Computed values

orthorhombic Ba2SiO4 (Pnma), (011) surface by DFT (r2SCAN) → surface formation energy 0.8 J/m^2
lanthanum copper oxysulfide(100) surface (P4/nmm) by DFT (r2SCAN) → surface formation energy 0.8 J/m^2
Fe6AlB2(101) surface (Immm) by DFT (r2SCAN) → surface formation energy 2.3 J/m^2
La4Cu2O(112) surface (I4/mmm) by r2SCAN+rVV10 → surface formation energy 1.0 J/m^2
CuNiSbS3 (P212121), (101) surface, no spin by DFT (r2SCAN) → surface formation energy 0.4 J/m^2
Ti2SnO6(100) surface (Pnnm) by DFT (r2SCAN) → surface formation energy 1.0 J/m^2
zinc tin nitride(20-21) surface (P3m1) by DFT (r2SCAN) → surface formation energy 1.3 J/m^2
Pd3AgBi(100) surface (P21/m) by r2SCAN+rVV10 → surface formation energy 1.3 J/m^2
Sc3PbO (Pm-3m), (211) surface by r2SCAN+rVV10 → surface formation energy 1.2 J/m^2
NaSbTe2(10-17) surface (R-3m) by r2SCAN+rVV10 → surface formation energy 0.4 J/m^2
LiCuIn2Se4(211) surface (I-4) by DFT (r2SCAN) → surface formation energy 0.6 J/m^2
SrZr2O5(201) surface (Pnma) by DFT (r2SCAN) → surface formation energy 0.9 J/m^2
Sr2RuTaO6(100) surface (P4/mmm) by DFT (r2SCAN) → surface formation energy 1.2 J/m^2
hafnium indium carbide MAX phase(20-21) surface by DFT (r2SCAN) → surface formation energy 2.0 J/m^2
nickel(II) titanate(11-20) surface (R3c) by r2SCAN+U → surface formation energy 1.6 J/m^2
ZrTaSb(001) surface (Pnma) by DFT (r2SCAN) → surface formation energy 1.7 J/m^2
calcite-type InBO3 (R-3c), (10-17) surface by DFT (r2SCAN) → surface formation energy 1.2 J/m^2
magnesium polonide(110) surface (F-43m) by DFT (r2SCAN) → surface formation energy 0.3 J/m^2
BaAg6O4(111) surface (Pnna) by DFT (r2SCAN) (remark: may be polar) → surface formation energy 0.8 J/m^2
YMoN2(2-21) surface (P-1) by DFT (r2SCAN) → surface formation energy 1.3 J/m^2
PrAl2Si2 (P-3m1), (10-13) surface by DFT (r2SCAN) → surface formation energy 0.9 J/m^2
ZrSnSe4(015) surface (Imm2) by DFT (r2SCAN) → surface formation energy 0.1 J/m^2
Y5Ge6(151) surface (Cmmm) by DFT (r2SCAN) → surface formation energy 0.9 J/m^2
pyrochlore dysprosium stannate(211) surface by DFT (r2SCAN) (remark: may be polar) → surface formation energy 2.0 J/m^2
Dy2Co5B4(021) surface (Fmmm) by DFT (r2SCAN) → surface formation energy 2.4 J/m^2
Hg3BeSe4 (P-43m), (100) surface by DFT (r2SCAN) → surface formation energy 0.2 J/m^2
ordered Mg0.8Hg0.2S(112) surface (C2/m) by r2SCAN+rVV10 → surface formation energy 0.7 J/m^2
Y2B3C2(111) surface (Cmmm) by DFT (r2SCAN) → surface formation energy 1.3 J/m^2
NaBi5Ta4O18(131) surface (Cm) by DFT (r2SCAN) → surface formation energy 0.9 J/m^2
Ag2HgGeTe3S(20-1) surface (Cm) by r2SCAN+rVV10 → surface formation energy 0.4 J/m^2
Ca2CrNbO6 (P21/c), (010) surface by r2SCAN+U → surface formation energy 1.5 J/m^2
SnAs4O12(100) surface (Pbcn) by DFT (r2SCAN) → surface formation energy 0.5 J/m^2